Within HSE06+D3, PdSn2S6 (P-31m, No. 162) is found to have a net magnetic moment μ of 0.00 Bohr magnetons per atom.

V7SbO20 (P1, No. 1) was studied in r2SCAN+rVV10 (remark: without LO-TO splitting), where its highest-frequency Γ mode without LO–TO splitting equals 986 cm^-1.

Within HSE06 with spin-orbit coupling where it matters, over all directions, BeGaAsTe (P3m1, No. 156) is found to have an electron band mass of 0.12 m_0.

Within r2SCAN+U, Bi4Ti3O12 (R-3, No. 148) is found to have a ΔHf of -2.26 eV atom⁻¹.

Within r²SCAN, MgHf2N3 (Immm, No. 71) is found to have a minimum ħω_p over polarizations of 4.59 eV, an intermediate principal plasma energy normalized to the largest of 0.88, an α_sol (flat surface) of 44 %, a visible light transmittance of a film 10 nm thick of 76 %, a plasmonic figure of merit −ε′/ε″ at 633 nm of 0.00 and a R at 633 nm of 39 %.

Within r2SCANh, ZnAlON (Pmc21, No. 26) is found to have a net magnetic moment μ of 0.00 Bohr magnetons per atom.

Within r²SCAN, Ag2Au3Ga (C2/c, No. 15) is found to have a root mean square Fermi velocity of 10.54 10⁵ m/s, an ωp (E ∥ a) of 6.92 eV, a ħω_p,b of 6.59 eV and a c-axis plasma frequency of 6.56 eV.

LuMgAu2Sn2 (P-4m2, No. 115) was studied in r²SCAN, where its ΔHf equals -0.65 eV atom⁻¹.

Within DD-RSH-CAM with spin-orbit coupling, InAl4Sb5 (I-4) is found to have a computed E_gap of 1.55 eV.

ZrIr (Cmcm, No. 63) was studied in r²SCAN, where its current spin polarization P (majority minus minority) equals 0.00 %, its lowest intraband plasma frequency over all polarization directions equals 2.41 eV, its intraband plasma frequency maximised over crystal directions equals 5.78 eV, its resistivity × mean free path (ρλ) equals 17.5 10⁻¹⁶ Ω m², its best-axis ρλ product equals 9.9 10⁻¹⁶ Ω m² and its ρ × λ (worst-case axis) equals 47.0 10⁻¹⁶ Ω m².

cubic perovskite ScRh3B was studied in r²SCAN, where its ΔHf equals -0.80 eV atom⁻¹.

ordered Mg0.5Zn2.5N2 (C2, No. 5) was studied in ensemble Monte Carlo (on r2SCAN's valleys corrected by HSE06), where its peak electron drift velocity equals 3.27 10⁷ cm/s, its E-field to attain 90% of max. electron velocity equals 57 kV/cm, its Monte Carlo electron mobility along the field equals 1400 cm2/V·s and its average electron velocity over the first 50 nm at 300 kV/cm equals 5.12 10⁷ cm/s.